r²SCAN+rVV10 shifted to the HSE06 gap predicts that K3AcBi2S6 in C2/m has a direct absorption edge (α = 1 μm⁻¹) of 3.40 eV, a calculated E_onset − Eg of 0.31 eV, a direct absorption edge (α = 10 μm⁻¹) of 3.47 eV, an α_direct at λ = 589 nm of 0.00 per μm and a maximum theoretical PV efficiency for a 0.5-micrometer-thick absorber (direct absorption only) of 1.7 %.